Simulation summary

Li5HF4 [R-3m], neutral Li vacancy (site 2 of 3), 40-atom cell / r²SCAN / cell spin magnetic moment 1 Bohr magnetons / largest local spin magnetic moment μ_spin 0.251 Bohr magnetons
Sc3Cu3SiGe2 [P-62m, hexagonal] / r²SCAN / length of lattice vector a 6.470 angstrom / cell parameter along the c axis 3.932 angstrom / density ρ 5.811 g/cm3 / mean NN distance 2.586 angstrom / min. internuclear distance 2.487 angstrom
Ca2PbI6 [P-31m] / LDA (remark: without LO-TO splitting) / maximum zone-center phonon frequency (no LO-TO splitting) 206 cm^-1
BaPtZn [P63/mmc] / r²SCAN (remark: doubtful) / DOS within ~0.4 eV of EF 0.386 states/eV per atom
1T-titanium disulfide, point defect As_Ti, 1 in 9 / LDA (remark: doubtful: it includes the strain energy of another functional's geometry) / substitutional energy 4.43 eV
TiPt2Zn2(001) slab [C2/m, monoclinic], 8.8 Å film / HSE06 / computed VBM–CBM gap 0.00 eV
strontium nitride fluoride, slab cut parallel to the (001) plane, about 13 Å thick, with Br for the outermost F / r²SCAN / electron affinity χ 2.54 eV
Li2RaGeTe3Se [Cm, monoclinic] / PBEsol / hole effective mass (harmonic mean over directions) 0.574 m_0 / E_mix (ref. Li2RaGeSe4 and Li2RaGeTe4, both I-42m) 8.692 meV atom⁻¹
Cs3Li2Br5 [Cm], S substituting for Br (3-fold site), 1 in 15 / GW (G0W0@r2SCAN) (remark: doubtful) / computed widest DOS gap near the Fermi level EF 3.080 eV
FePtNi2 [I4/mmm, tetragonal] / PET-OMat-S (machine-learned potential) / formation energy -0.15 eV/atom
Zn2TiO4 [P4322], Se substituting for O (next to 1 Ti and 3 Zn), 1 in 16 / r2SCAN+D3(BJ)-ATM / computed widest DOS gap near the Fermi level EF 1.809 eV / computed highest occupied to lowest unoccupied eigenvalue gap 1.809 eV; vs lab value: undoped Zn2TiO4 (cubic inverse spinel, Fd-3m): optical gap 3.56 eV (direct Tauc plot, phase assigned within multiphase powder, diffuse reflectance Tauc plot)
beta-tungsten diphosphide, point defect Au_W, 8.33% Au / PBEsol (remark: doubtful: the average over energy may be far from the value at the Fermi level itself, and can even change the other way) / DOS within ~0.4 eV of EF 0.232 states/eV per atom
CsCuO [I4/mmm, tetragonal] / PBEsol / formation energy -0.97 eV/atom
NaNpCO5(100) slab [Pmn2_1, orthorhombic], 12.2 Å film / HSEsol / electron affinity χ 2.98 eV
Sr3Cu4Al2(110) slab [C2/m, monoclinic], 12.0 Å film / HISS / computed VBM–CBM gap 0.00 eV
Sc3HfC2Sb2 [P3m1] / r2SCAN+SOC / computed VBM–CBM gap 0.00 eV
RuCoAl [F-43m, cubic], point defect Al_Ru^0, 24-atom cell, from the pure elements / PET-OMat-S (machine-learned potential) / formation enthalpy -0.16 eV
pyrite-type ruthenium dioxide, point defect Pt_Ru, 1 in 8 / HISS / DOS within ~0.4 eV of EF 0.180 states/eV per atom
cubic dizirconium carbide(001) slab, 4.7 Å film / LDA / electron affinity χ 3.28 eV
ScZr3N4 [Pm-3m] / PBEsol / cell volume per atom 11.6 Å³ per atom
Rb2TeBr4I2 [I4/m, tetragonal], point defect Se_Br, 1 in 20 / r²SCAN / cell spin magnetic moment 1 Bohr magnetons / largest local spin magnetic moment μ_spin 0.562 Bohr magnetons
CaNiCuSi2 [I-4m2, tetragonal] / HISS / DOS within ~0.4 eV of EF 0.349 states/eV per atom
Mg4Co(001) slab [C2/c, monoclinic], 7.8 Å film / rMS-RPBEl (remark: doubtful: it includes the strain energy of another functional's geometry) / surface formation energy 0.83 J m-2
Ra2TeF2 [I4/mmm, tetragonal] / PBEsol / softest optical mode frequency at q = 0 (negative if unstable) 60.26 cm^-1